Computed values

compound; symmetry; case; method; result
Ni₃Ge₂ (0001) surface; R-3m; 18.3 Å film; r²SCAN+rVV10; surface energy per unit area 1.71 J/m²
Ga₈TeSe₆S; P3m1; neutral vacant gallium site (site 6 of 8), 48-atom cell; HSE06+D3(BJ); "calculated maximum bandgap in the neighbourhood of the Fermi energy 0.663 eV; calculated highest occupied to lowest unoccupied eigenvalue gap 0.000 eV"